compound; functional; interface energy [J/m²]
ScPd2Ga/c-BN (110) contact; r2SCAN meta-GGA; 2.72
NiB/β-Ga2O3 (001) contact; r2SCAN meta-GGA; 1.25
ScNiGa2 on O-terminated diamond(001); r2SCAN meta-GGA; -5.58
Rh/H-terminated diamond (110) contact; r2SCAN meta-GGA; 1.58
ScNi2/GaN (0001) contact; r2SCAN meta-GGA; 0.25
Lu/Ga2AsSb (001) contact; r2SCAN meta-GGA; -2.91
Y on ZnTe(001); r2SCAN meta-GGA; -2.45
WSi2/ZnS (110) contact; r2SCAN meta-GGA; 1.93
NbO on InAlAs2(001); r2SCAN meta-GGA; -0.56
YGa2/Cd2SeTe (001) contact; r2SCAN meta-GGA; -0.20
MgLa/ZnO (0001) contact; r2SCAN meta-GGA; -8.42
Re2P/6H-SiC (000-1) contact; r2SCAN meta-GGA; 1.88
LaIr2/InGaP2 (001) contact; r2SCAN meta-GGA; -0.19
Nb/Ga2AsP (110) contact; r2SCAN meta-GGA; 0.13
LaZn4/β-Ga2O3 (001) contact; r2SCAN meta-GGA; -1.98
YPt2/diamond (110) contact; r2SCAN meta-GGA; 4.34
Nb3Sn on Si(111); r2SCAN meta-GGA; 0.08
Ba on AlAs(110); r2SCAN meta-GGA; -1.46
Zr3Au/CdZnTe2 (110) contact; r2SCAN meta-GGA; 0.15
Zr3Fe on ZnO(0001); r2SCAN meta-GGA; -5.27
HfPt3/InP (001) contact; r2SCAN meta-GGA; 1.11
MoSi2/BAs (110) contact; r2SCAN meta-GGA; 2.01
Zr6FeAl2/β-Ga2O3 (100) contact; r2SCAN meta-GGA; -3.28
TiC/AlGaSb2 (001) contact; r2SCAN meta-GGA; 1.10
Pt5Ga3/SiGe (110) contact; r2SCAN meta-GGA; -0.22
Zr2Si/Si (111) contact, with S segregation; r2SCAN meta-GGA; 0.37
ReSi/Si (110) contact, with Sr segregation; r2SCAN meta-GGA; 1.17
NiSi2/Si (111) contact, with Zr segregation; r2SCAN meta-GGA; 0.37
MgIr2 on GaN(0001); r2SCAN meta-GGA; 1.75
Pd2Ga/Si (001) contact; r2SCAN meta-GGA; 0.48
C49-TiSi2/Si (110) contact, with In segregation; r2SCAN meta-GGA; 1.27
RuZn3 on GaN(000-1); r2SCAN meta-GGA; 1.34